First-principles data

Within r2SCAN, Y<sub>3</sub>Mg (P4/mmm, no. 123) is found to have an unscreened plasma energy of the conduction electrons of 2.36 eV, a lowest bare plasma energy over all polarisations of 2.11 eV, a lowest plasmon excitation energy of 11.69 eV, a −ε<sub>1</sub>/ε<sub>2</sub> at 633 nm of 0.04, a solar absorptance of an opaque sample of 45 % and a luminous transmittance of a 10 nm thick film of 30 %. Within r²SCAN+rVV10, BiIn<sub>2</sub>Te<sub>4</sub> (P4/nnc, no. 126) is found to have an incompressibility of 19 GPa.